1. titanium tantalum sulfide TiTaS4 (C2/m, #12): r²SCAN+rVV10 (remark: metallic, and in good metals electrons carry most of the heat) B/G 1.37, longitudinal wave velocity 4.21 km/s, transverse elastic wave velocity vt 2.56 km/s, average sound velocity 2.83 km/s, θ_Debye 314 K, theoretical minimum κL 0.72 W m-1 K-1
2. Li2MgTl intermetallic (Fm-3m, #225): r²SCAN (remark: metallic, and in good metals electrons carry most of the heat) B/G 1.49, longitudinal wave velocity 3.28 km/s, transverse elastic wave velocity vt 1.95 km/s, average sound velocity 2.16 km/s, θ_Debye 242 K, theoretical minimum κL 0.57 W m-1 K-1
3. magnesium tantalum oxide MgTa2O6 (P321, #150): r²SCAN B/G 1.82, longitudinal wave velocity 6.67 km/s, transverse elastic wave velocity vt 3.76 km/s, average sound velocity 4.18 km/s, θ_Debye 560 K, theoretical minimum κL 1.6 W m-1 K-1
4. FrSbO3 (R-3, #148): r²SCAN+rVV10 B/G 1.60, longitudinal wave velocity 3.02 km/s, transverse elastic wave velocity vt 1.77 km/s, average sound velocity 1.96 km/s, θ_Debye 210 K, theoretical minimum κL 0.47 W m-1 K-1
5. strontium copper silicide Sr3Cu2Si4 (C2/m, #12): r²SCAN (remark: metallic, and in good metals electrons carry most of the heat) B/G 1.45, longitudinal wave velocity 5.53 km/s, transverse elastic wave velocity vt 3.31 km/s, average sound velocity 3.66 km/s, θ_Debye 386 K, theoretical minimum κL 0.85 W m-1 K-1
6. Hf2Mn3Al intermetallic (R-3m, #166): r²SCAN (remark: metallic, and in good metals electrons carry most of the heat) B/G 1.09, longitudinal wave velocity 4.80 km/s, transverse elastic wave velocity vt 3.08 km/s, average sound velocity 3.39 km/s, θ_Debye 398 K, theoretical minimum κL 0.95 W m-1 K-1
7. barium aluminum bismuth antimonide Ba2AlBiSb (Pmmn, #59): r²SCAN+rVV10 (remark: metallic, and in good metals electrons carry most of the heat) B/G 2.01, longitudinal wave velocity 3.00 km/s, transverse elastic wave velocity vt 1.64 km/s, average sound velocity 1.83 km/s, θ_Debye 162 K, theoretical minimum κL 0.31 W m-1 K-1
8. gadolinium iridium oxide Gd6IrO12 (R-3, #148): r²SCAN B/G 2.22, longitudinal wave velocity 5.36 km/s, transverse elastic wave velocity vt 2.84 km/s, average sound velocity 3.18 km/s, θ_Debye 392 K, theoretical minimum κL 1.1 W m-1 K-1